crystal; symmetry; case; method; result
ordered W0.75Mo0.25Se2; #44; -1.5% strain applied along the [001] axis; rVV10; "longest distance from W to its first shell of neighbours 2.574 Å; mean transverse strain 0.311 %"
TaW7; #12; biaxially strained by -2.25% in the (001) plane; DFT-PBEsol; "longest distance from W to its first shell of neighbours 2.804 Å; strain normal to the (001) plane 2.251 %"
W3MoSe6Te2; #25; -; PBE+D3(BJ); longest distance from W to its first shell of neighbours 2.712 Å
tungstia (WO3); #1; biaxially strained by -2.25% in the (001) plane; DFT-PBE; "longest distance from W to its first shell of neighbours 2.059 Å; strain normal to the (001) plane 3.353 %"
TaWS4; #8; +2.4% strain applied along the [100] axis; PBE+D3(BJ); "longest distance from W to its first shell of neighbours 2.429 Å; mean transverse strain -0.147 %"
CoWP; #62; -; DFT-PBE; longest distance from W to its first shell of neighbours 3.096 Å
W3O5Se4; Amm2; at 2 GPa; rev-vdW-DF2; "longest distance from W to its first shell of neighbours 1.938 Å; change in volume -5.527 %"
WMo3O12; Pm; -1.2% biaxial strain in the (001) plane; rVV10; "longest distance from W to its first shell of neighbours 2.065 Å; strain normal to the (001) plane 1.947 %"
WTiO4; #44; -; DFT-PBEsol; longest distance from W to its first shell of neighbours 1.999 Å
ordered WS1.2Se0.8; #8; biaxially strained by -2.4% in the (001) plane; r2SCAN+D3(BJ); "longest distance from W to its first shell of neighbours 2.544 Å; strain normal to the (001) plane 1.809 %"
ordered W0.25Mo0.75Te2; #44; -; rev-vdW-DF2; longest distance from W to its first shell of neighbours 2.736 Å
NbWMo2S8; #25; -; r2SCAN+D3(BJ); longest distance from W to its first shell of neighbours 2.411 Å
ordered W0.5Mo0.5Si2; #12; biaxially strained by +1.5% in the (001) plane; DFT-PBE; "longest distance from W to its first shell of neighbours 2.672 Å; strain normal to the (001) plane -0.664 %"
ordered W0.5Mo0.5O3; #74; +2.4% strain applied along the [001] axis; DFT (LDA); "longest distance from W to its first shell of neighbours 1.888 Å; mean transverse strain -0.407 %"
WCr2Si6; #21; biaxially strained by -1% in the (001) plane; DFT-PBEsol; "longest distance from W to its first shell of neighbours 2.553 Å; strain normal to the (001) plane 0.563 %"
NbWS4; #8; +0.8% strain applied along the [001] axis; PBE+D3(BJ); "longest distance from W to its first shell of neighbours 2.420 Å; mean transverse strain -0.139 %"